When scandium(III) selenide (Sc$_{2}$Se$_{3}$) (Fddd) (under biaxial strain of -1% in the (001) plane) is calculated with DFT (r2SCAN), the E(ε) − E(0) is 1.861 meV/atom and the average in-plane stress (tensile positive) is -1.157 GPa.
When Ni7Ge2Si2 (P3m1) (at 3 GPa) is calculated with DFT-PBEsol, the V/N is 11.5 A^3/atom.
We ran DFT (r2SCAN) on AuCuIn$_{2}$Bi$_{4}$ (P3m1) (under biaxial strain of +0.5% in the (0001) plane) and found that its strain component in the direction normal to (0001) is -0.643 %.
When IrAg$_{6}$ (I4/mmm) is calculated with DFT (r2SCAN), the electronic DOS in a window of about ±0.2 eV centered on the Fermi energy is 0.550 states/eV per atom.
We ran SCAN on Sr$_{2}$Au$_{6}$In (Fm-3m) (under 2 GPa) and found that its calculated energy gap is 0.00 eV.
We ran DFT (r2SCAN) on BeMnSe$_{2}$ (I-42d) and found that its crystallographic density D$_{x}$ is 4.439 g/cm3, its mean nearest-neighbour (NN) spacing is 2.321 Å, its a is 5.586 Å, its lattice constant c is 10.64 Å and its ⟨d⟩ from the Se site to its 4 NNs is 2.389 Å.
When GeFBr (P2$_{1}$/m) is calculated with DFT (LDA), the hole eff. mass (directional harmonic avg.) is 0.587 m₀.
When Cd$_{4}$SSe$_{2}$Te (P-4m2) is calculated with Stillinger-Weber (force field), the incompressibility is 51 GPa.
When SrCo3 (R-3m) is calculated with DFT (r2SCAN), the V/N is 19.1 A^3/atom.
When In$_{2}$TeSe (P3m1) (P3m1-type order, 0% pairs of dissimilar atoms) is calculated with HSE06+D3, the calculated energy gap is 0.91 eV.
We ran hybrid DFT (HSE06) on Zr$_{3}$TiSb$_{4}$ (P-6m2) (P-6m2-type order, 0% pairs of dissimilar atoms) and found that its electronic DOS in a window of about ±0.4 eV centered on the Fermi energy is 0.429 states/eV per atom.
When C$_{50}$H$_{48}$N$_{6}$O$_{2}$ (P-1) is calculated with SCC-DFTB+LJ (tight binding), the calculated energy gap is 0.73 eV.
We ran MACE-MPA-0 (machine-learned potential) on Zr$_{2}$NiRu (Pmc2$_{1}$) and found that its V/N is 17.5 A^3/atom.
We ran DFT (r2SCAN) on beta1-Cu$_{3}$Al (Fm-3m) (under biaxial strain of +0.75% in the (110) plane) and found that its electronic DOS in a window of about ±0.2 eV centered on the Fermi energy is 0.256 states/eV per atom, its average band velocity magnitude at E$_{F}$ is 12.26 10⁵ m/s, its E(ε) − E(0) is 1.131 meV/atom and its average in-plane stress (tensile positive) is 2.254 GPa.
We ran r2SCAN-L on Pt$_{2}$AuSn$_{4}$ (R-3m) and found that its electronic DOS in a window of about ±0.2 eV centered on the Fermi energy is 0.331 states/eV per atom.
We ran SCAN on In$_{2}$B$_{4}$N$_{5}$P (P3m1) (remark: doubtful: it includes the strain energy of another functional's geometry) and found that its ΔH$_{f}$ is -0.23 eV atom⁻¹.